| Compound | Case | Functional | Remark | Result |
|---|---|---|---|---|
| InMe3 adsorbed on bare wurtzite ZnO(10-10) | coverage 0.75 per nm², intact | r2SCAN+rVV10 | partly dissociated, with a bond stretched by over 18%; at best metastable, as a reacted form is lower in r2SCAN+rVV10 | shortest bond length between an In atom of the adsorbate and an O atom of the surface 2.17 Å; shortest bond length between an C atom of the adsorbate and an Zn atom of the surface 2.04 Å; maximum adsorption-induced In–C bond length change 0.433 Å |
| InCl3 adsorbed on α-quartz SiO2(0001) with 9.7 geminal silanols per nm² | coverage 0.70 per nm², intact | r2SCAN+rVV10 | - | shortest bond length between an In atom of the adsorbate and an O atom of the surface 2.21 Å; length of the shortest O-H···Cl H-bond, measured from the surface H atom to the acceptor 2.23 Å; maximum adsorption-induced In–Cl bond length change 0.064 Å |